Calculated properties

GGA-PBEsol predicts that W substituting for Ti in L12 TiIr3 (space group Pm-3m) (1 in 8) has a substitution energy of 1.06 eV. r²SCAN predicts that HfTiV$_2$Ge$_2$ (space group I4mm, no. 107) has a density of states within about 0.4 eV of the Fermi level of 0.561 states/eV per atom. r²SCAN predicts that a bromine-on-sulfur substitution (site 3 of 3) in hexagonal Ga$_2$S$_3$ (1 in every 18 substituted) has a substitution energy of 1.26 eV. DFT-LDA gives a 2D slab of As$_2$SSe$_2$ (space group R$\bar{3}$m, no. 166) (3 ML) an ionization potential of 5.37 eV. DFT-LDA predicts that the (100) surface of MgZrRh (space group Pnma) (11.1 Å film) (remark: doubtful: it includes the strain energy of another functional's geometry) has a surface energy of 2.10 J/m². HSE gives a lithium-on-magnesium substitution in MgFeBi$_2$O$_6$ (space group R3, no. 146) (1 in every 4 substituted) a net spin moment of the cell of 9 μB and a largest spin moment on one atom of 2.749 μB. BEEF-vdW predicts that Cs$_2$Ga$_3$ (space group I4/mmm, no. 139) has a calculated band gap of 0.00 eV. BEEF-vdW gives neutral manganese on the titanium site in TiMnO$_4$ (space group P2/c, no. 13) (calculated in a cell of 24 atoms) (remark: not the ground state) a net spin moment of the cell of 15 μB and a largest spin moment on one atom of 2.737 μB. GGA-PBEsol gives a (110)-oriented slab of Au$_2$AgZn (thickness ≈ 10 Å) (remark: doubtful) a work function of 4.67 eV. HSE12 gives a (1 0 0)-oriented Nb$_2$W$_8$Mo surface (space group C2/m, no. 12) (15.6 Å thick layer) a calculated band gap of 0.00 eV. r²SCAN predicts that a fluorine-on-boron substitution in Ta$_3$B$_2$ (space group P4/mbm, no. 127) (1 in every 12 substituted) has a density of states within about 0.4 eV of the Fermi level of 0.272 states/eV per atom. GGA-PBEsol predicts that TaRuCu2Pt2 (space group Imm2) has a volume of 14.2 Å³ per atom. HSE predicts that a neutral Te-on-Se antisite in Y8SiTe3Se3 (space group R-3m) (30-atom cell, from the pure elements) (remark: doubtful: it includes the strain energy of another functional's geometry) has a formation energy of 1.13 eV. GGA-PBEsol gives a (0 1 0)-oriented CrRu$_2$ surface (space group Pnma, no. 62) (6.0 Å thick layer) a density of states within about 0.2 eV of the Fermi level of 1.259 states/eV per atom, a spin polarisation near the Fermi level of 2.89 % and a largest spin moment on one atom of 1.677 μB. r²SCAN predicts that Re substituting for Mo (site 1 of 2) in TaW4Mo3 (space group Pmmm) (1 in 12) has a lattice constant a of 3.171 Å, a lattice constant b of 4.490 Å, a lattice constant c of 8.987 Å, a mean distance from the doped site to its 8 nearest neighbours of 2.728 Å and a change in volume per atom of -0.151 %. GGA-PBEsol gives V$_3$Ir$_5$ (space group Amm2, no. 38) a formation energy of -0.50 eV per atom.